## Co3AuSn6 (R-3m)
vdW-DF-C09 results
density of states within about 0.2 eV of the Fermi level: 0.590 states/eV per atom

## NaHgSe (C2/m)
HSE06 results
calculated smallest direct gap: 1.960 eV
hole mass (harmonic mean over directions): 0.463 m_e

## orthorhombic silicon diselenide (Ibam), -1.5% (001) biaxial strain
rev-vdW-DF2 results
lowest optical phonon at the zone centre (negative if imaginary): 60.16 cm⁻¹

## V2Mo3 (R-3m)
MACE-MPA-0 (machine-learned potential) results
remark: without LO-TO splitting
highest zone-center phonon frequency: 259 cm⁻¹

## Ca2ZnNSb (P2_1/m)
PBEsol results
formation energy: -0.82 eV per atom

## CrIr7 (Fm-3m), -1.5% (111) biaxial strain
PBEsol results
volume: 13.5 Å³ per atom

## Heusler FeCo2Ge (Fm-3m), -1% (001) biaxial strain
mBEEF results
net magnetic moment: 1.50 μB per atom
observed: unstrained FeCo2Ge (L2_1, Fm-3m): saturation moment per atom 1.43 μB

## Zn2HgTe3 (P1)
r2SCAN results
lattice constant a: 4.366 Å
lattice constant b: 7.707 Å
lattice constant c: 10.79 Å
density: 7.108 g/cm³
mean distance to the nearest neighbour: 2.678 Å
shortest distance from Hg to its first shell of neighbours: 2.762 Å